First-principles data

a Ga dangling bond (backed by two As and one O) with added SH near the interface of Al2O3 on Ga-terminated GaAs(001) (0.7 Å deep in GaAs, from interface 1 at its cation-terminated top (001) face bordering Al2O3) was studied in HISS (remark: one site in one model; shallow levels aren't counted; a lower structure may be missing; the passivant also bonds to other atoms), where its charge state with the lowest formation energy at every Fermi level in the GaAs gap equals 0.00 e.